Simulation summary

## Al2BiTiO6 in R3, no. 146, point defect V_Ti^0, supercell size: 40 atoms, reference: pure elements
MACE-MPA-0 (machine-learned potential) results
defect formation enthalpy ΔH_f: 1.72 eV

## Mg4AuCu in I422, neutral Mg-on-Cu antisite, 48-atom cell, from the pure elements
HSE06 hybrid DFT results
remark: doubtful: it includes the strain energy of another functional's geometry
defect formation enthalpy ΔH_f: 0.76 eV